DFT results

| Crystal | Space group | System | Theory | Remark | Result |
|---|---|---|---|---|---|
| CrWB<sub>8</sub> | Pmn2<sub>1</sub>, orthorhombic | at 8 GPa | PET-OMat-S (machine-learned potential) | - | cell volume per atom 7.8 Å³/atom |
| Cu<sub>9</sub>Zn<sub>2</sub>Ge | P4/mmm, tetragonal | - | r2SCAN+SOC | - | DOS near E<sub>F</sub> (about ±0.4 eV) 0.261 states/eV per atom |
| Pb<sub>2</sub>Hg<sub>2</sub>ZnSe<sub>5</sub> | I-4m2, tetragonal | on the lattice of Cd2Hg2ZnSe5 | DFT (PBEsol) | - | calculated direct band gap 0.700 eV |
| C14 TaCo<sub>2</sub> | P6<sub>3</sub>/mmc, hexagonal | -0.5% biaxial strain in the (0001) plane | DFT (PBEsol) | - | DOS near E<sub>F</sub> (about ±0.4 eV) 1.419 states/eV per atom; strain energy 1.043 meV/atom; average of the two in-plane principal stresses (tension taken as positive) -2.745 GPa |
| PdNiIn<sub>4</sub> | P4/mmm, tetragonal | on the lattice of PdAuIn4 | DFT (r2SCAN) | - | average nearest-neighbour interatomic distance 2.783 Å; ⟨d⟩ from the Ni site to its 8 NNs 2.771 Å |
| C4H14Cl2CoN2O6 | P21/c | - | WC | doubtful | hole effective mass (harmonic mean over directions) 6.444 m_0 |
| CsCrSb<sub>2</sub>S<sub>7</sub> | C2, monoclinic | spins up-up-down | DFT (PBEsol) | - | maximum local spin moment 2.519 μ_B; total energy with respect to the solution started from parallel spins 0.346 meV per Cr atom |
| USbBi | P4/nmm | +3.6% biaxial strain in the (001) plane | HISS | - | total magnetic moment per atom 0.00 μ_B/atom |